First-principles data

When Pb2MgSi2O7 [P-421m] is calculated with DFT-PBEsol, the elastic constant C13 is 50.54 GPa, the elastic constant C33 is 124.9 GPa, the elastic constant C44 is 33.82 GPa, the Poisson's ratio (Hill average) is 0.305, the longitudinal speed of sound in a polycrystal is 4.602 km/s and the transverse speed of sound in a polycrystal is 2.437 km/s.
When Cr$_3$AlN$_2$ [P6$_3$/mmc] is calculated with DFT-PBEsol, the elastic constant C13 is 153.4 GPa, the elastic constant C33 is 396.7 GPa, the elastic constant C44 is 118.3 GPa, the largest spin moment on one atom is 1.918 μB, the Poisson's ratio (Hill average) is 0.299 and the longitudinal speed of sound in a polycrystal is 7.788 km/s.
We ran N12 on BaHSeBr [P63mc] and found that its elastic constant C13 is 10.05 GPa, its elastic constant C33 is 17.69 GPa, its elastic constant C44 is 8.97 GPa and its Poisson's ratio (Hill average) is 0.385.
We ran DFT-HSE06 on MoCu$_2$Al [P4/mmm] and found that its elastic constant C13 is 144.2 GPa, its elastic constant C33 is 198.8 GPa, its elastic constant C44 is 146.1 GPa, its Poisson's ratio (Hill average) is 0.286, its longitudinal speed of sound in a polycrystal is 6.035 km/s and its transverse speed of sound in a polycrystal is 3.305 km/s.
When Co$_4$AgNi [P$\bar{6}$m2] is calculated with DFT-PBEsol, the elastic constant C13 is 113.2 GPa, the elastic constant C33 is 345.9 GPa, the elastic constant C44 is 62.92 GPa, the largest spin moment on one atom is 1.736 μB, the Poisson's ratio (Hill average) is 0.314 and the longitudinal speed of sound in a polycrystal is 5.709 km/s.
When Ti$_2$Cd [P6$_3$/mmc] is calculated with DFT-r2SCAN, the elastic constant C13 is 40.57 GPa, the elastic constant C33 is 222.4 GPa, the elastic constant C44 is 39.62 GPa, the largest spin moment on one atom is 1.245 μB, the Poisson's ratio (Hill average) is 0.286 and the longitudinal speed of sound in a polycrystal is 5.276 km/s.
When Ni$_5$AuIn$_2$ [I4/mmm] (same cell size and shape as CoNi$_5$In$_2$) is calculated with DFT-PBEsol, the elastic constant C13 is 203.0 GPa, the elastic constant C33 is 281.8 GPa, the elastic constant C44 is 120.8 GPa, the largest spin moment on one atom is 0.099 μB, the Poisson's ratio (Hill average) is 0.347 and the longitudinal speed of sound in a polycrystal is 5.416 km/s.
When MnPd2Pt9 [P4/mmm] is calculated with DFT-r2SCAN, the elastic constant C13 is 207.4 GPa, the elastic constant C33 is 306.4 GPa, the elastic constant C44 is 89.77 GPa, the largest spin moment on one atom is 4.153 μB, the Poisson's ratio (Hill average) is 0.366 and the longitudinal speed of sound in a polycrystal is 4.262 km/s.
We ran DFT-PBEsol on TaRhNi2 [P4/mmm] and found that its elastic constant C13 is 187.1 GPa, its elastic constant C33 is 374.2 GPa, its elastic constant C44 is 157.8 GPa, its Poisson's ratio (Hill average) is 0.287, its longitudinal speed of sound in a polycrystal is 5.740 km/s and its transverse speed of sound in a polycrystal is 3.136 km/s.
We ran GAM on HfPt$_2$Ni [I4/mmm] and found that its elastic constant C13 is 152.1 GPa, its elastic constant C33 is 272.7 GPa, its elastic constant C44 is 126.0 GPa, its Poisson's ratio (Hill average) is 0.286, its longitudinal speed of sound in a polycrystal is 4.289 km/s and its transverse speed of sound in a polycrystal is 2.347 km/s.
When Mn2Co3Ge [P-3m1] (at 6 GPa) is calculated with DFT-PBEsol, the elastic constant C13 is 143.5 GPa, the elastic constant C33 is 475.5 GPa, the elastic constant C44 is 97.77 GPa, the largest spin moment on one atom is 2.857 μB, the Poisson's ratio (Hill average) is 0.304 and the longitudinal speed of sound in a polycrystal is 6.721 km/s.
When SrPb$_2$Te$_3$ [P$\bar{3}$m1] (same cell size and shape as SrSn$_2$Te$_3$) is calculated with DFT-HSE06, the elastic constant C13 is 37.84 GPa, the elastic constant C33 is 68.13 GPa, the elastic constant C44 is 42.13 GPa, the Poisson's ratio (Hill average) is 0.270, the longitudinal speed of sound in a polycrystal is 3.370 km/s and the transverse speed of sound in a polycrystal is 1.891 km/s.